Computed values

At the AM05 level, hexagonal tantalum niobium vanadium nitride (Ta4NbVN6) (P-6) (at a pressure of 7.5 GPa) shows a theoretical band gap of 0.0 eV. According to DFT (r2SCAN), a freestanding sheet of Sn2S3Se has a theoretical band gap of 1.4 eV. According to GFN1-xTB (tight binding), monoclinic GeSi5 (C2/m) ([001] axis strained by -1.5%, remaining dimensions unchanged) has a theoretical band gap of 0.2 eV. According to HSE06@PBE, monoclinic BaNCSCl (P21/m) has a theoretical band gap of 5.3 eV. According to HSE06@PBE, cubic SnSi3Ge4 (P-43m) (-2% isotropic strain within the (001) plane) has a theoretical band gap of 0.6 eV. According to DFT-PBEsol, Ni2AgSn (Fm-3m) has a theoretical band gap of 0.0 eV. At the vdW-DF-cx level, Ge2BiSbTe5 (Cm) (remark: doubtful: the gap is so narrow that the bands may be crossed or inverted) shows a theoretical band gap of 0.1 eV. According to DFT-PBE, tetragonal Sr2SbTaO6 (I4/m) (cell parameters taken from Ca2SbTaO6) has a theoretical band gap of 1.7 eV.